DFT (r2SCAN) predicts that orthorhombic WTcIr₂ [Ama2, no. 40] has a √⟨v_F²⟩ of 4.25 10⁵ m/s, a Drude plasma frequency for E ∥ a of 4.37 eV, an ω_p (E ∥ b) of 3.64 eV and a Drude plasma frequency for E ∥ c of 3.79 eV. DFT (r2SCAN) predicts that hexagonal BaIr₂Al₉ [P6/mmm, no. 191] has a √⟨v_F²⟩ of 8.02 10⁵ m/s, a Drude plasma frequency for E ∥ a of 2.76 eV, an ω_p (E ∥ b) of 2.76 eV and a Drude plasma frequency for E ∥ c of 4.11 eV. DFT (r2SCAN) predicts that orthorhombic MnFe₅Co₆ [Immm, no. 71] has a √⟨v_F²⟩ of 8.79 10⁵ m/s, a Drude plasma frequency for E ∥ a of 5.80 eV, an ω_p (E ∥ b) of 5.55 eV and a Drude plasma frequency for E ∥ c of 5.78 eV. DFT (r2SCAN) gives hexagonal LaCu₂Si [P6₃/mmc, no. 194] a √⟨v_F²⟩ of 5.68 10⁵ m/s, a Drude plasma frequency for E ∥ a of 4.52 eV, an ω_p (E ∥ b) of 4.52 eV and a Drude plasma frequency for E ∥ c of 3.40 eV. DFT (r2SCAN) predicts that orthorhombic Ta₃Ni₄Si₂ [Cmcm, no. 63] has a √⟨v_F²⟩ of 1.56 10⁵ m/s, a Drude plasma frequency for E ∥ a of 1.47 eV, an ω_p (E ∥ b) of 1.55 eV and a Drude plasma frequency for E ∥ c of 2.29 eV. DFT (r2SCAN) predicts that orthorhombic W₂OsRh₃ [Pmn2₁, no. 31] has a √⟨v_F²⟩ of 4.10 10⁵ m/s. DFT (r2SCAN) predicts that tetragonal HfCo₂Si₂ [P4/nmm, no. 129] has a √⟨v_F²⟩ of 3.88 10⁵ m/s, a Drude plasma frequency for E ∥ a of 4.13 eV, an ω_p (E ∥ b) of 4.13 eV and a Drude plasma frequency for E ∥ c of 2.65 eV. DFT (r2SCAN) gives AuBe5-type ZrNi₅ a √⟨v_F²⟩ of 2.14 10⁵ m/s, a Drude plasma frequency for E ∥ a of 2.67 eV, an ω_p (E ∥ b) of 2.67 eV and a Drude plasma frequency for E ∥ c of 2.67 eV. DFT (r2SCAN) gives Y2Ir3Al9 [Cmcm] a √⟨v_F²⟩ of 4.71 10⁵ m/s, a Drude plasma frequency for E ∥ a of 3.86 eV, an ω_p (E ∥ b) of 3.59 eV and a Drude plasma frequency for E ∥ c of 2.18 eV. DFT (r2SCAN) gives orthorhombic WRu₂Ir [Pmm2, no. 25] a √⟨v_F²⟩ of 6.06 10⁵ m/s, a Drude plasma frequency for E ∥ a of 7.31 eV, an ω_p (E ∥ b) of 5.78 eV and a Drude plasma frequency for E ∥ c of 5.57 eV. DFT (r2SCAN) predicts that cubic HfNi₄Zn [F4̄3m, no. 216] has a √⟨v_F²⟩ of 2.88 10⁵ m/s, a Drude plasma frequency for E ∥ a of 3.52 eV, an ω_p (E ∥ b) of 3.52 eV and a Drude plasma frequency for E ∥ c of 3.52 eV. DFT (r2SCAN) gives hexagonal Co₃Si [P6₃/mmc, no. 194] a √⟨v_F²⟩ of 4.24 10⁵ m/s, a Drude plasma frequency for E ∥ a of 4.04 eV, an ω_p (E ∥ b) of 4.04 eV and a Drude plasma frequency for E ∥ c of 5.92 eV. DFT (r2SCAN) predicts that Cu2TiAl [Fm-3m] has a √⟨v_F²⟩ of 5.53 10⁵ m/s. DFT (r2SCAN) predicts that Ti3W2NiCu3 [Cmcm] has a √⟨v_F²⟩ of 3.60 10⁵ m/s. DFT (r2SCAN) gives CaCo2Si2 [I4/mmm] a √⟨v_F²⟩ of 5.55 10⁵ m/s. DFT (r2SCAN) gives tetragonal WMnIr₂ [P4/mmm, no. 123] a √⟨v_F²⟩ of 5.37 10⁵ m/s, a Drude plasma frequency for E ∥ a of 5.66 eV, an ω_p (E ∥ b) of 5.66 eV and a Drude plasma frequency for E ∥ c of 4.80 eV. DFT (r2SCAN) predicts that B2 CoAl [Pm3̄m, no. 221] has a √⟨v_F²⟩ of 6.75 10⁵ m/s, a Drude plasma frequency for E ∥ a of 4.28 eV, an ω_p (E ∥ b) of 4.28 eV and a Drude plasma frequency for E ∥ c of 4.28 eV. DFT (r2SCAN) gives B2 LuIr [Pm3̄m, no. 221] a √⟨v_F²⟩ of 5.67 10⁵ m/s, a Drude plasma frequency for E ∥ a of 3.96 eV, an ω_p (E ∥ b) of 3.96 eV and a Drude plasma frequency for E ∥ c of 3.96 eV. DFT (r2SCAN) predicts that orthorhombic SrCu₂Si [Cmcm, no. 63] has a √⟨v_F²⟩ of 6.44 10⁵ m/s, a Drude plasma frequency for E ∥ a of 4.45 eV, an ω_p (E ∥ b) of 5.37 eV and a Drude plasma frequency for E ∥ c of 5.27 eV. DFT (r2SCAN) predicts that orthorhombic TiNiAl [Imma, no. 74] has a √⟨v_F²⟩ of 3.29 10⁵ m/s. DFT (r2SCAN) gives rhombohedral Nb₂FeAl₃ [R3̄m, no. 166] a √⟨v_F²⟩ of 4.03 10⁵ m/s, a Drude plasma frequency for E ∥ a of 3.52 eV, an ω_p (E ∥ b) of 3.52 eV and a Drude plasma frequency for E ∥ c of 3.43 eV. DFT (r2SCAN) gives hexagonal HfNi₄Cu [P6₃mc, no. 186] a √⟨v_F²⟩ of 1.84 10⁵ m/s, a Drude plasma frequency for E ∥ a of 2.49 eV, an ω_p (E ∥ b) of 2.49 eV and a Drude plasma frequency for E ∥ c of 2.09 eV. DFT (r2SCAN) predicts that B2 FeCo [Pm-3m] has a √⟨v_F²⟩ of 8.50 10⁵ m/s, a Drude plasma frequency for E ∥ a of 7.20 eV, an ω_p (E ∥ b) of 7.20 eV and a Drude plasma frequency for E ∥ c of 7.20 eV. DFT (r2SCAN) predicts that orthorhombic ReIr₂ [Cmcm, no. 63] has a √⟨v_F²⟩ of 6.05 10⁵ m/s, a Drude plasma frequency for E ∥ a of 7.49 eV, an ω_p (E ∥ b) of 3.91 eV and a Drude plasma frequency for E ∥ c of 5.58 eV. DFT (r2SCAN) gives hexagonal Ta₂PtAl₃ [P6₃/mmc, no. 194] a √⟨v_F²⟩ of 4.46 10⁵ m/s, a Drude plasma frequency for E ∥ a of 2.51 eV, an ω_p (E ∥ b) of 2.51 eV and a Drude plasma frequency for E ∥ c of 3.90 eV. DFT (r2SCAN) predicts that hexagonal UAl₃ [P6₃/mmc, no. 194] has a √⟨v_F²⟩ of 2.56 10⁵ m/s, a Drude plasma frequency for E ∥ a of 2.27 eV, an ω_p (E ∥ b) of 2.27 eV and a Drude plasma frequency for E ∥ c of 2.93 eV. DFT (r2SCAN) predicts that HfNi [Pnma] has a √⟨v_F²⟩ of 3.37 10⁵ m/s, a Drude plasma frequency for E ∥ a of 3.22 eV, an ω_p (E ∥ b) of 3.11 eV and a Drude plasma frequency for E ∥ c of 3.60 eV. DFT (r2SCAN) predicts that ScNi2 [Fd-3m] has a √⟨v_F²⟩ of 3.08 10⁵ m/s, a Drude plasma frequency for E ∥ a of 3.40 eV, an ω_p (E ∥ b) of 3.40 eV and a Drude plasma frequency for E ∥ c of 3.40 eV. DFT (r2SCAN) predicts that YCo2Si2 [I4/mmm] has a √⟨v_F²⟩ of 4.68 10⁵ m/s, a Drude plasma frequency for E ∥ a of 3.47 eV, an ω_p (E ∥ b) of 3.47 eV and a Drude plasma frequency for E ∥ c of 5.08 eV. DFT (r2SCAN) predicts that tetragonal Ti₅Ta₂Re₃Ni₂Cu₆ [P4/mmm, no. 123] has a √⟨v_F²⟩ of 3.88 10⁵ m/s. DFT (r2SCAN) predicts that hexagonal MnNi₃ [P6₃/mmc, no. 194] has a √⟨v_F²⟩ of 4.37 10⁵ m/s, a Drude plasma frequency for E ∥ a of 5.33 eV, an ω_p (E ∥ b) of 5.33 eV and a Drude plasma frequency for E ∥ c of 5.48 eV. DFT (r2SCAN) gives L12 ZrIr3 [Pm-3m] a √⟨v_F²⟩ of 6.04 10⁵ m/s, a Drude plasma frequency for E ∥ a of 6.13 eV, an ω_p (E ∥ b) of 6.13 eV and a Drude plasma frequency for E ∥ c of 6.13 eV.